Co3(AsO4)2·8H2O (C2/m): calculated and measured properties

Density
- calculated, r²SCAN+U+rVV10: 3.27 g/cm³
- lab: 3.14 g/cm³ (erythrite, from X-ray cell)